GaVO4 in Cmcm by PET-OMAD-S (machine-learned potential) -> elastic Debye temperature 527.6 K
tetragonal ordered CsMgAs<sub>0.5</sub>Sb<sub>0.5</sub> in P4mm by N12 -> elastic Debye temperature 169.6 K
tetragonal Ti<sub>2</sub>WCu in P4/mmm by GGA-PBEsol -> elastic Debye temperature 340.1 K
TiNi5 in Cmmm by GGA-PBEsol -> elastic Debye temperature 497.0 K
rhombohedral Sc<sub>2</sub>SnSb in R-3m by HISS -> elastic Debye temperature 235.6 K
monoclinic Cu<sub>2</sub>ZnGeSe<sub>3</sub>Te in Cm by PET-MAD-S 1.6 (machine-learned potential) -> elastic Debye temperature 250.9 K
orthorhombic In<sub>2</sub>Ga<sub>4</sub>PAs<sub>5</sub> in Pmm2 by GGA-PBEsol -> elastic Debye temperature 306.5 K
stannite Ag<sub>2</sub>ZnSiS<sub>4</sub> by vdW-DF2 -> elastic Debye temperature 255.1 K
WNi3 in I4/mmm by GAM -> elastic Debye temperature 433.8 K
BaPdCuGa in R3m by GGA-PBEsol -> elastic Debye temperature 207.9 K
trigonal TiNbP<sub>2</sub> in P-3m1 by HSE -> elastic Debye temperature 592.3 K
Ga2Al3P5 in C2 by PET-OMAD-S (machine-learned potential) -> elastic Debye temperature 457.2 K